Calculated properties

r2SCAN+rVV10 predicts that one HF molecule in compacted SiO2 glass (at one cell's bottleneck, in a ring of 9 Si and 9 O atoms, centred 1.9 Å from the nearest atom of the undisturbed glass, closest contact H to O 1.55 Å) (remark: the glass is a bond-switching model; a lower path may be missing) has a distance covered in the barrier-crossing hop of 4.2 Å, a maximum net displacement of a glass atom in the jump over the barrier of 0.4 Å, an activation energy for that single hop out of the shallower well (coarser computational settings) of 0.41 eV and an Em of that single hop from its lower-energy site (coarser settings) of 0.71 eV. r2SCAN+rVV10 gives one triplet O2 molecule in amorphous-phase HfAl2O5 (at one cell's bottleneck, in a ring of 6 Al, 1 Hf and 7 O atoms, centred 1.85 Å from the nearest atom of the undisturbed glass, closest contact O to O 2.13 Å) (remark: a learned potential made the glass; bonds of the glass change; the search can miss sites where the gas takes an electron or reacts; for the intact gas, which may also react with the glass; the gas is partly an ion, which semilocal DFT favours; some of the gas's spin passes to the glass; one of the path's saddles is unconfirmed, so the barrier may be too low; a lower path may be missing) a distance covered in the barrier-crossing hop of 1.9 Å, a maximum net displacement of a glass atom in the jump over the barrier of 2.2 Å, an activation energy for that single hop out of the shallower well (coarser computational settings) of 1.72 eV and an Em of that single hop from its lower-energy site (coarser settings) of 2.04 eV. r2SCAN+rVV10 gives one NH3 molecule in amorphous-phase As2Se3 (diffusion bottleneck in a single cell, its center 2.09 Å from the closest atom of the guest-free glass, closest contact d(N–As) = 2.48 Å) (remark: a learned potential made the glass; a lower path may be missing) a distance covered in the barrier-crossing hop of 2.5 Å, a maximum net displacement of a glass atom in the jump over the barrier of 2.2 Å, an activation energy for that single hop out of the shallower well (coarser computational settings) of 0.16 eV and an Em of that single hop from its lower-energy site (coarser settings) of 0.29 eV. r2SCAN+rVV10 gives one NH3 molecule in Si30B8O72 model of borosilicate glass with four B for every 15 Si (at one cell's bottleneck, in a ring of 7 Si and 7 O atoms, centred 1.27 Å from the nearest atom of the undisturbed glass, closest contact H to O 1.86 Å) (remark: the glass is a bond-switching model; a lower path may be missing) a distance covered in the barrier-crossing hop of 2.5 Å, a maximum net displacement of a glass atom in the jump over the barrier of 1.3 Å, an activation energy for that single hop out of the shallower well (coarser computational settings) of 0.28 eV and an Em of that single hop from its lower-energy site (coarser settings) of 0.30 eV.